DFT results

FePdP in P4/nmm, (1 0 0) surface plane, 5.4 Å thick film | LDA | work function: 5.09 eV
Nb2MnPd in P4/mmm, (1 1 0) surface plane, 8.1 Å thick film | r²SCAN | work function: 4.21 eV
Heusler NbNi2Sn, (1 1 0) surface plane, 13.0 Å thick film | GAM | work function: 4.33 eV
CaPtCuGa2 in I-4m2, (100) surface, 6.2 Å film | HSE | work function: 3.71 eV
selenium in Pm-3m, (1 1 1) surface plane, 16.1 Å thick film | vdW-DF3-opt1 | work function: 5.26 eV [observed: Se (phase not stated): work function 5.9 eV (clean surface in vacuum)]
LaIrGe, (001) slab, slab thickness of about 10 Å, indexed in the ordered cell, La atoms nearest the surface replaced with Y | HSE (remark: doubtful: this k-mesh is coarse for a metal) | work function: 3.89 eV
Pd4CuSn in C2/m, (100) surface, 9.0 Å film | LDA | work function: 5.06 eV
Zr4TiZn in P4/mmm, (1 1 0) surface plane, 8.7 Å thick film | SG4 | work function: 3.77 eV